Computed values

Q: What does GGA-PBEsol give for Ti4GeBCP [P-6m2] (2/2 superlattice)?
A: The N(E) within ~0.4 eV of E_F is 0.448 states/eV per atom.